First-principles data

At the r2SCAN meta-GGA level, Ca2NI in No. 194 (remark: without LO-TO splitting) shows a top zone-centre optical mode of 470 cm^-1.
According to r2SCAN meta-GGA, RuLuCa2O6 in No. 14 (remark: without LO-TO splitting) has a top zone-centre optical mode of 743 cm^-1.
At the r2SCAN meta-GGA level, BiInO3 in Pnma (remark: without LO-TO splitting) shows a top zone-centre optical mode of 566 cm^-1.
At the r2SCAN meta-GGA level, NbNaS6 in No. 9 (remark: without LO-TO splitting) shows a top zone-centre optical mode of 521 cm^-1.
At the r2SCAN meta-GGA level, Fe4CoB2P in I4/mcm (remark: has imaginary modes; without LO-TO splitting) shows a top zone-centre optical mode of 629 cm^-1.
According to r2SCAN meta-GGA, BiMg2O2(AsO4) in Cmcm (remark: has imaginary modes; without LO-TO splitting) has a top zone-centre optical mode of 942 cm^-1.
At the r2SCAN meta-GGA level, In2IrO6 in Pnnm (remark: without LO-TO splitting) shows a top zone-centre optical mode of 734 cm^-1.
At the r2SCAN meta-GGA level, nickel digermanide in No. 64 (remark: without LO-TO splitting) shows a top zone-centre optical mode of 260 cm^-1.
At the r2SCAN meta-GGA level, AgCaAs in No. 189 (remark: without LO-TO splitting) shows a top zone-centre optical mode of 238 cm^-1.
At the r2SCAN+rVV10 level, DyNaSe2 in No. 166 (remark: without LO-TO splitting) shows a top zone-centre optical mode of 192 cm^-1.
At the r2SCAN meta-GGA level, W4Gd2O15 in No. 14 (remark: without LO-TO splitting) shows a top zone-centre optical mode of 1009 cm^-1.
According to r2SCAN+U, Ag2CrO6P in No. 12 (remark: has imaginary modes; without LO-TO splitting) has a top zone-centre optical mode of 1052 cm^-1.
At the r2SCAN+rVV10 level, zinc trifluoromethanesulfonate in No. 148 (remark: without LO-TO splitting) shows a top zone-centre optical mode of 1219 cm^-1.
At the r2SCAN+U level, BaCoTeO6 in C2 (remark: without LO-TO splitting) shows a top zone-centre optical mode of 703 cm^-1.
According to r2SCAN+U, CoSr2F6 in No. 14 (remark: without LO-TO splitting) has a top zone-centre optical mode of 442 cm^-1.
At the r2SCAN+U level, Mn2NbO7P in No. 8 (remark: without LO-TO splitting) shows a top zone-centre optical mode of 1043 cm^-1.